Simulation summary

Al$_7$BN$_8$ (Cm), Ni at an interstitial site, an ordered alloy / G₀W₀@r2SCAN + r2SCAN relaxation energies (remark: a lower state may be missing; less sure for a partly filled d or f shell; the host's gap may be too narrow; not converged with the cell's size; not checked against measurements) / (+/0) charge transition level above the VBM: 2.74 eV
zinc-blende GaAs, Ga-on-As antisite adjacent to Zn replacing Ga, in its lowest form at each charge / DFT-r2SCAN / (0/-) charge transition level above the VBM: 0.19 eV / pressure coefficient of the (0/-1) transition level relative to the valence band maximum: -1 meV/GPa / pressure coefficient of E$_C$ − ε(0/-1): 112 meV/GPa
rutile SnO$_2$, Nb replacing Sn adjacent to a Sn monovacancy, in its lowest form at each charge / DFT-r2SCAN (remark: not checked against measurements) / (2-/3-) charge transition level above the VBM: 1.23 eV / pressure coefficient of the (-2/-3) transition level relative to the valence band maximum: 10 meV/GPa / pressure coefficient of E$_C$ − ε(-2/-3): 44 meV/GPa
α-quartz SiO$_2$, S replacing O adjacent to Li at an interstitial site, net spin 0 μB at charge +1 and 1 μB at charge 0 / DD-r2SCAN (remark: one charge is never the lowest (negative U); the pair isn't bound at some charges) / (+/0) charge transition level above the VBM: 8.54 eV / (+/0) charge transition level below the CBM: 2.04 eV
diamond cubic Si (Fd-3m), Bi on Si's site next to interstitial Ni, net spin 0 μB at charge +1 and 1 μB at charge 0 / HISS (remark: the pair isn't bound at some charges; depends on the cell's size; this method missed its lab check) / (+/0) charge transition level above the VBM: 1.35 eV / (+/0) charge transition level below the CBM: 0.07 eV
Al$_4$Sb$_3$As (P$\bar{4}$3m), Ge replacing As, an ordered alloy / DD-RSH-CAM + a hydrogenic model with r2SCAN's band mass (remark: spin-orbit coupling matters here, and is left out; this method missed its lab check) / (0/-) charge transition level above the VBM: 0.06 eV / (0/-) charge transition level below the CBM: 1.41 eV
wurtzite AlN, Be replacing Al adjacent to Mg replacing Al, in its lowest form at each charge / DFT-HSE06 (remark: the pair may not be bound; its two charges lie on unlike sites or axes; not checked against measurements) / (-/2-) charge transition level above the VBM: 1.65 eV / pressure coefficient of the (-1/-2) transition level relative to the valence band maximum: 4 meV/GPa / pressure coefficient of E$_C$ − ε(-1/-2): 40 meV/GPa
luzonite Ga3AlAs4 (P-43m), interstitial O, an ordered alloy / DFT-HSE06 (remark: a lower state may be missing; a charge may not be stable; this method missed its lab check) / (0/2-) charge transition level above the VBM: 1.44 eV / (0/2-) charge transition level below the CBM: 0.23 eV
α-Ga$_2$O$_3$ (R$\bar{3}$c), vanadium replacing Ga / DFT-HSE06 (remark: less sure for a partly filled d or f shell; a charge may not be stable; the host's gap may be too narrow; this method missed its lab check) / (0/-) charge transition level above the VBM: 4.62 eV / (0/-) charge transition level below the CBM: 0.02 eV
Ga$_3$AlP$_4$ (gallium aluminum phosphide) (P$\bar{4}$3m), Sn replacing Ga, an ordered alloy / DFT-HSE06 (remark: a less sure level; may be too deep; this method missed its lab check) / (+/0) charge transition level above the VBM: 2.14 eV / (+/0) charge transition level below the CBM: 0.15 eV
InAl$_3$P$_4$ (indium aluminum phosphide) (P$\bar{4}$3m), H replacing P, an ordered alloy / r2SCAN with HSE06 band edges (remark: a charge may not be stable; the host's gap may be too narrow) / (-/2-) charge transition level above the VBM: 2.35 eV / (-/2-) charge transition level below the CBM: 0.05 eV
InAlP$_2$ (indium aluminum phosphide) (P$\bar{4}$m2), Pb replacing Al / DD-RSH-CAM (remark: spin-orbit coupling matters here, and is left out; this method missed its lab check) / (+/0) charge transition level above the VBM: 1.56 eV / (+/0) charge transition level below the CBM: 0.81 eV / (0/-) charge transition level above the VBM: 1.90 eV / (0/-) charge transition level below the CBM: 0.47 eV
interstitially incorporated Au in amorphous SiO$_2$, mean over cells' lowest sites / DFT-r2SCAN (remark: not checked against measurements; a learned potential made the glass) / (+/0) charge transition level above the VBM: 3.23 eV / (0/-) charge transition level above the VBM: 3.93 eV
monoclinic ZrO$_2$ (P2$_1$/c), Nb replacing Zr adjacent to Si replacing Zr, in its lowest form at each charge / DD-r2SCAN (remark: its two charges lie on unlike sites or axes; not checked against measurements) / (+/0) charge transition level above the VBM: 4.46 eV / pressure coefficient of the (+1/0) transition level relative to the valence band maximum: 37 meV/GPa / pressure coefficient of E$_C$ − ε(+1/0): -35 meV/GPa
Al8SbAs7 (F-43m), interstitial Ta, an ordered alloy / DFT-HSE06 (remark: a lower state may be missing; spin-orbit coupling matters here, and is left out; less sure for a partly filled d or f shell; this method missed its lab check) / (2+/+) charge transition level above the VBM: 0.89 eV / (2+/+) charge transition level below the CBM: 0.77 eV / (+/0) charge transition level above the VBM: 1.36 eV / (+/0) charge transition level below the CBM: 0.30 eV
Nb_Mo+C_S complex, two substituents on neighbouring sites, in isolated free-standing monolayer 2H-MoS$_2$ / r2SCAN+rVV10 (remark: such values missed their lab check) / (+/0) charge transition level above the VBM: -0.12 eV / (+/0) charge transition level below the CBM: 1.89 eV / (+1/0) transition level referenced to vacuum: -6.28 eV / (0/-) charge transition level above the VBM: 0.70 eV / (0/-) charge transition level below the CBM: 1.07 eV / (0/-1) transition level referenced to vacuum: -5.46 eV